## W$_{4}$VO$_{12}$ (I4/mmm), neutral B interstitial defect ($\mathrm{B_{i}}$), supercell size: 34 atoms
HSE results
density of states N(E) averaged over approximately E$_{F}$ ± 0.4 eV: 0.173 states/eV per atom
DOS spin polarization near E$_{F}$: 1.93 %
total spin moment per cell: 5.962 Bohr magnetons
largest single-site spin moment (m$_{max}$): 2.441 Bohr magnetons

## Mg2RuH6 (Fm-3m), (111) surface, 3.8 Å film
HSE12 results
remark: doubtful: it includes the strain energy of another functional's geometry
specific surface energy: 0.46 J/m2

## Ga$_{4}$Au$_{4}$YBa$_{15}$ (I4mm)
r2SCAN+SOC results
density of states N(E) averaged over approximately E$_{F}$ ± 0.4 eV: 0.892 states/eV per atom

## Sn$_{2}$S$_{3}$Se (Cm)
r2SCAN+D3(BJ) results
lattice parameter along the a axis: 13.65 Å
cell parameter along the b axis: 3.702 Å
cell parameter along the c axis: 6.404 Å
conventional-cell β: 117.9 degrees

## Cs2MoOCl5 (I4mm), (100) surface, 14.3 Å film
LDA results
electron affinity (EA): 4.84 eV

## WSnCdO$_{6}$ (P4$_{2}$nm), (100) surface, 4.8 Å thick film
GGA-PBEsol results
electron affinity (EA): 4.73 eV

## Ir$_{4}$Zr$_{3}$ (R-3), Pd substituting for Ir ($\mathrm{Pd_{Ir}}$) (14-fold site), substitution level 1/16
r²SCAN results
substitutional energy: -0.31 eV

## TaTi (P4/nmm), (100) surface, 8.2 Å thick film
HSE results
WF: 3.45 eV

## Sc$_{5}$Sb$_{3}$S (P-31m)
SCAN+rVV10 results
density of states N(E) averaged over approximately E$_{F}$ ± 0.4 eV: 0.668 states/eV per atom

## Ni$_{2}$CoFe$_{6}$Mn$_{6}$ (Cm)
MACE-MPA-0 (machine-learned potential) results
shear sound speed (polycrystalline): 2.974 km/s
Debye temperature derived from elastic moduli: 443.0 K

## pyrite-type GeN2 (Pa-3), (001) surface, 9.4 Å film
r²SCAN results
IP: 5.18 eV

## Nb$_{3}$Ti$_{3}$Ge$_{2}$Si (P-62m), (10-10) surface, 11.8 Å thick film
r2SCAN+SOC results
density of states N(E) averaged over approximately E$_{F}$ ± 0.2 eV: 0.688 states/eV per atom

## Ga$_{2}$NiRh$_{3}$ (P-3m1), (11-20) surface, 4.2 Å thick film
r²SCAN results
remark: doubtful
density of states N(E) averaged over approximately E$_{F}$ ± 0.2 eV: 0.679 states/eV per atom

## MnAsS$_{4}$ (C2/m), two-dimensional crystal, N = 2 layers
r2SCAN+rVV10 results
WF: 5.71 eV

## SnInAu (P4$_{2}$/mmc)
optB88-vdW results
heat of formation: -0.18 eV/atom

## Zr2Ir2SiGe (Pmn21)
GGA-PBEsol results
heat of formation: -1.06 eV/atom

## GaAg$_{2}$PdF$_{6}$ (P-1), (110) surface, 6.5 Å thick film
PBEsol+DMFT results
computed energy gap: 1.49 eV

## W3Cr2N5 (P-6m2), V substituting for W (site 2 of 2), 1 in 12
r2SCAN+SOC results
density of states N(E) averaged over approximately E$_{F}$ ± 0.4 eV: 0.697 states/eV per atom

## Zr$_{2}$TeSe (Pmc2$_{1}$)
optB86b-vdW results
density of states N(E) averaged over approximately E$_{F}$ ± 0.4 eV: 0.444 states/eV per atom

## CuY$_{2}$O$_{4}$ (Cmce), (110) surface, 4.9 Å thick film
HSE results
computed energy gap: 0.00 eV

## AgFeZr2F11 (C2/m), Hf substituting for Zr, 1 in 4
r²SCAN results
remark: doubtful
substitutional energy: -0.15 eV

## Al$_{3}$Ga$_{2}$N$_{2}$P$_{3}$ (P1), Ge substituting for Al ($\mathrm{Ge_{Al}}$) (site 2 of 3), substitution level 1/9
LDA results
remark: doubtful: it includes the strain energy of another functional's geometry
substitutional energy: 1.95 eV

## IrPtGe (F-43m), Ni substituting for Pt, 1 in 8
vdW-DF-cx results
density of states N(E) averaged over approximately E$_{F}$ ± 0.4 eV: 0.358 states/eV per atom

## SiO2 (Im-3m), B substituting for Si, 1 in 8
LDA results
total spin moment per cell: 1 Bohr magnetons
largest single-site spin moment (m$_{max}$): 0.183 Bohr magnetons

## Zn$_{2}$MgTe$_{3}$ (Cc), (010) surface, 19.8 Å thick film
GGA-PBEsol results
computed energy gap: 1.77 eV

## W$_{7}$Ti (P-4m2), Hf substituting for W ($\mathrm{Hf_{W}}$) (site 2 of 3), substitution level 1/28
HSE12s results
density of states N(E) averaged over approximately E$_{F}$ ± 0.4 eV: 0.569 states/eV per atom

## Ni$_{3}$Pt$_{3}$Hf$_{2}$ (Pmmm)
GGA-PBEsol results
remark: doubtful: the average over energy may be far from the value at the Fermi level itself, and can even change the other way
density of states N(E) averaged over approximately E$_{F}$ ± 0.4 eV: 0.256 states/eV per atom

## antimony selenobromide (P3m1)
rVV10 results
computed energy gap: 0.76 eV
observed: SbSeBr (Pnma): band gap = 1.92 eV (single crystal, photoconductivity spectrum)

## Mg2Ag4SnGeSe8 (C2)
PBE0 results
remark: doubtful: it includes the strain energy of another functional's geometry
ΔE$_{mix}$ vs. I-4 MgAg$_{2}$GeSe$_{4}$ and I-4 MgAg$_{2}$SnSe$_{4}$: 2.402 meV per atom

## Bi$_{3}$Sn$_{4}$In$_{4}$Sb (P-43m)
r²SCAN results
remark: doubtful
density of states N(E) averaged over approximately E$_{F}$ ± 0.4 eV: 0.311 states/eV per atom

## CaOCl (C2/m), two-dimensional crystal, N = 3 layers
HISS results
average electron effective mass: 0.77 m0

## rock-salt ScP (Fm-3m), neutral Sc vacancy, 32-atom cell, P-rich
HSE results
remark: doubtful: it includes the strain energy of another functional's geometry
defect formation energy: 3.87 eV